Simulation summary

With r2SCAN+rVV10, we obtain for a surface Al atom (bonded to 6 Al, and to F of the adsorbate; 0.4 Å above the adsorbate-free surface's top heavy atom) beside reacted hexafluorobutadiene (split into 2 × F (on Al) and C4F4 (on Al)) on clean Al(111) (coverage 0.91 per nm²) (remark: other products may be lower) a length of the shortest aluminum–aluminum bond of 2.78 Å, a max. Al-Al bond distance of 2.90 Å and a r(Al_surf–F_ads) of 1.67 Å.